Simulation summary

Compound & Space group & Method & Volume [Å³/atom] \\
\hline
Ga3NAs2 & I-4m2, tetragonal & DFT-PBEsol & 18.3 \\